Calculated properties

Q: What does r²SCAN shifted to the HSE06 gap give for moganite (SiO2) (C2/c)?
A: The zero-frequency electronic refractive index is 1.52, the high-frequency relative permittivity is 2.32, the real refractive index (589 nm) is 1.53, the long-wavelength birefringence is 0.004, the birefringence at 589 nm is 0.004 and the Abbe no. is 93.
As measured, SiO2 (amorphous) has an electronic permittivity of 2.25. As measured, SiO2 (amorphous, fused silica) has a refractive index of 1.55 (at 200 nm). As measured, SiO2 (phase not stated) has a size of the birefringence of 0.009.

Task: estimate the r²SCAN+rVV10 shifted to the HSE06 gap result for C5H9Br4FeN2 (P21, no. 4).
Answer: zero-frequency electronic refractive index 1.79, high-frequency relative permittivity 3.19, real refractive index (589 nm) 1.86, long-wavelength birefringence 0.035, birefringence at 589 nm 0.037 and Abbe no. 12

Q: What does r²SCAN shifted to the HSE06 gap give for Ag2InBS4 (I-4)?
A: The zero-frequency electronic refractive index is 2.53, the high-frequency relative permittivity is 6.42, the real refractive index (589 nm) is 2.74, the long-wavelength birefringence is 0.032, the birefringence at 589 nm is 0.021 and the direct absorption edge (α = 1 μm⁻¹) is 2.47 eV.

Task: estimate the r²SCAN shifted to the HSE06 gap result for PbInO(AsO4) (C2/c, no. 15).
Answer: zero-frequency electronic refractive index 1.98, high-frequency relative permittivity 3.92, real refractive index (589 nm) 2.03, long-wavelength birefringence 0.055, birefringence at 589 nm 0.058 and Abbe no. 29

Task: estimate the r²SCAN shifted to the HSE06 gap result for ZnAs (Pbca).
Answer: zero-frequency electronic refractive index 3.86, high-frequency relative permittivity 14.9, real refractive index (589 nm) 4.71, long-wavelength birefringence 0.324, birefringence at 589 nm 0.753 and direct absorption edge (α = 1 μm⁻¹) 1.40 eV

Q: What does r²SCAN shifted to the HSE06 gap give for PmAg2PuO6 (R-3)?
A: The zero-frequency electronic refractive index is 2.49, the high-frequency relative permittivity is 6.18, the real refractive index (589 nm) is 2.87, the long-wavelength birefringence is 0.073, the birefringence at 589 nm is 0.114 and the direct absorption edge (α = 1 μm⁻¹) is 2.39 eV.

Q: What does r²SCAN+rVV10 shifted to the HSE06 gap give for Ac4N2Te2Se (C2/m, no. 12)?
A: The zero-frequency electronic refractive index is 2.63, the high-frequency relative permittivity is 6.90, the real refractive index (589 nm) is 2.98, the long-wavelength birefringence is 0.069, the birefringence at 589 nm is 0.259 and the direct absorption edge (α = 1 μm⁻¹) is 1.99 eV.

Task: estimate the r²SCAN shifted to the HSE06 gap result for Pb2NpTeO8 (P21/c, no. 14).
Answer: zero-frequency electronic refractive index 2.14, high-frequency relative permittivity 4.58, real refractive index (589 nm) 2.20, long-wavelength birefringence 0.098, birefringence at 589 nm 0.089 and Abbe no. 24

Task: estimate the r²SCAN+rVV10 shifted to the HSE06 gap result for YO (P-3m1, no. 164).
Answer: zero-frequency electronic refractive index 2.88, high-frequency relative permittivity 8.32, real refractive index (589 nm) 2.64, long-wavelength birefringence 0.339, birefringence at 589 nm 0.174 and direct absorption edge (α = 1 μm⁻¹) 1.44 eV

Task: estimate the r²SCAN+rVV10 shifted to the HSE06 gap result for Cs2SnGeBr6 (Fm-3m, no. 225).
Answer: zero-frequency electronic refractive index 2.61, high-frequency relative permittivity 6.79, real refractive index (589 nm) 2.85, direct absorption edge (α = 1 μm⁻¹) 0.81 eV, calculated absorption threshold measured from the band-gap energy 0.04 eV and direct absorption edge (α = 10 μm⁻¹) 1.88 eV

Q: What does r²SCAN shifted to the HSE06 gap with spin–orbit coupling give for KLi2SbI6 (R-3, no. 148)?
A: The zero-frequency electronic refractive index is 2.21, the high-frequency relative permittivity is 4.87, the real refractive index (589 nm) is 2.42, the long-wavelength birefringence is 0.086, the birefringence at 589 nm is 0.132 and the Abbe no. is 5.9.

Task: estimate the r²SCAN+rVV10 shifted to the HSE06 gap result for C12H10Br2O3 (P-1, no. 2).
Answer: zero-frequency electronic refractive index 1.75, high-frequency relative permittivity 3.05, real refractive index (589 nm) 1.78, long-wavelength birefringence 0.240, birefringence at 589 nm 0.270 and Abbe no. 33

Task: estimate the r²SCAN shifted to the HSE06 gap result for LaCuZnAs2 (P3m1, no. 156).
Answer: zero-frequency electronic refractive index 3.92, high-frequency relative permittivity 15.4, real refractive index (589 nm) 4.21, long-wavelength birefringence 0.107, birefringence at 589 nm 0.406 and direct absorption edge (α = 1 μm⁻¹) 1.22 eV

Task: estimate the r²SCAN+rVV10 shifted to the HSE06 gap result for Ca4BiI5 (C2/m, no. 12).
Answer: zero-frequency electronic refractive index 2.18, high-frequency relative permittivity 4.76, real refractive index (589 nm) 2.38, long-wavelength birefringence 0.040, birefringence at 589 nm 0.171 and direct absorption edge (α = 1 μm⁻¹) 2.02 eV

Q: What does r²SCAN shifted to the HSE06 gap give for Cs2MgF4 (I4/mmm, no. 139)?
A: The zero-frequency electronic refractive index is 1.53, the high-frequency relative permittivity is 2.33, the real refractive index (589 nm) is 1.53, the long-wavelength birefringence is 0.003, the birefringence at 589 nm is 0.003 and the Abbe no. is 86.

Task: estimate the r²SCAN+rVV10 shifted to the HSE06 gap result for KTlTcCl6 (P-31c, no. 163).
Answer: zero-frequency electronic refractive index 1.96, high-frequency relative permittivity 3.83, real refractive index (589 nm) 2.08, long-wavelength birefringence 0.018, birefringence at 589 nm 0.007 and Abbe no. 7.9

Q: What does r²SCAN shifted to the HSE06 gap give for Rb3BeF5 (I4/mcm, no. 140)?
A: The zero-frequency electronic refractive index is 1.43, the high-frequency relative permittivity is 2.04, the real refractive index (589 nm) is 1.43, the long-wavelength birefringence is 0.001, the birefringence at 589 nm is 0.001 and the Abbe no. is 110.

Task: estimate the r²SCAN shifted to the HSE06 gap result for Rb2KInF6 (I4/m, no. 87).
Answer: zero-frequency electronic refractive index 1.43, high-frequency relative permittivity 2.04, real refractive index (589 nm) 1.43, long-wavelength birefringence 0.003, birefringence at 589 nm 0.003 and Abbe no. 93

Q: What does r²SCAN+U shifted to the HSE06 gap give for Ca2CrTa2O8 (P-1, no. 2)?
A: The zero-frequency electronic refractive index is 2.00, the high-frequency relative permittivity is 4.01, the real refractive index (589 nm) is 2.05, the long-wavelength birefringence is 0.088, the birefringence at 589 nm is 0.094 and the Abbe no. is 30.

Q: What does r²SCAN shifted to the HSE06 gap give for Ca2LaNbO6 (Pc, no. 7)?
A: The zero-frequency electronic refractive index is 2.02, the high-frequency relative permittivity is 4.09, the real refractive index (589 nm) is 2.07, the long-wavelength birefringence is 0.038, the birefringence at 589 nm is 0.041 and the Abbe no. is 33.

Task: estimate the r²SCAN+rVV10 shifted to the HSE06 gap result for LaTe2O5Br (I4/mmm, no. 139).
Answer: zero-frequency electronic refractive index 2.37, high-frequency relative permittivity 5.64, real refractive index (589 nm) 2.48, long-wavelength birefringence 0.203, birefringence at 589 nm 0.233 and Abbe no. 17

Task: estimate the r²SCAN shifted to the HSE06 gap result for Ca2BN2H (Pnma, no. 62).
Answer: zero-frequency electronic refractive index 1.95, high-frequency relative permittivity 3.81, real refractive index (589 nm) 2.01, long-wavelength birefringence 0.191, birefringence at 589 nm 0.218 and Abbe no. 24

Q: What does r²SCAN shifted to the HSE06 gap give for Ba2GdPaO6 (Fm-3m)?
A: The zero-frequency electronic refractive index is 1.93, the high-frequency relative permittivity is 3.72, the real refractive index (589 nm) is 1.96, the Abbe no. is 45, the direct absorption edge (α = 1 μm⁻¹) is 6.08 eV and the calculated absorption threshold measured from the band-gap energy is 0.82 eV.

Task: estimate the r²SCAN+rVV10 shifted to the HSE06 gap result for CdGaAlSe4 (I-4, no. 82).
Answer: zero-frequency electronic refractive index 2.48, high-frequency relative permittivity 6.13, real refractive index (589 nm) 2.64, long-wavelength birefringence 0.004, birefringence at 589 nm 0.004 and direct absorption edge (α = 1 μm⁻¹) 2.71 eV